Computed values

crystal & case & functional & Mo-O WBO (bond to leaving group) & IAO partial charge of the central Mo [e] & leaving-oxygen IAO charge [e] & Wiberg bond index (WBI) for the incipient Mo–F bond \\
\hline
TS1 (aqueous Mo–O cleavage by HF$_{2}$⁻, MoO$_{2}$(OH)-OMoO$_{2}$OH cluster model of MoO$_{3}$) & 1 further explicit water, etchant at 1 mol/L, a path on which the metal first binds the new group; at this point: Mo-F forms and H transfer & ωB97M-V/SMD//B3LYP-D4 & 0.77 & 1.93 & -0.83 & 0.13 \\